{"compound": "gaseous Ti(SiMe3)(OMe)3", "system": "name: trimethoxo(trimethylsilyl)titanium", "method": "ωB97M-V//ωB97X-D3(BJ)", "Si 3p share of the orbital emptied by vertical ionization [%]": 35, "Ti 3d share of the orbital emptied by vertical ionization [%]": 33, "C 2p share of the orbital emptied by vertical ionization [%]": 9, "Ti 4s share of the orbital emptied by vertical ionization [%]": 8, "H 1s share of the orbital emptied by vertical ionization [%]": 6, "share of the orbital emptied by vertical ionization that lies outside the free atoms' occupied shells [%]": 4}